## clean Mo(110), reaction Mo(CO)6 → Mo(CO)5* + CO* at a full inhibitor layer of HCOOH (bound by HCOOH → CHO2* + ½ H2; 7.2 per nm²), less one molecule per cell,, 1.54 nm² surface unit cell
r²SCAN+rVV10 results
remark: the inhibitors move aside, over an unknown barrier
reacting Mo-C distance at the transition state (shorter of two): 2.21 Å
reacting Mo-C distance at the transition state (longer of two): 3.19 Å